DFT results

Q: What does r2SCAN+rVV10 give for a single Rh adatom on bare GaAs(110) (remark: it lies within the top layers, so is no ordinary adatom)?
A: The nearest Ga neighbor distance at the minimum-energy binding site is 2.48 angstrom, the height h at the preferred adsorption site, above the top atom of the clean surface is -0.51 angstrom, the Bader partial charge at the energetically preferred site is -0.24 e and the unsigned Hirshfeld spin moment of the adatom in its ground-state adsorption site is 0.59 Bohr magnetons.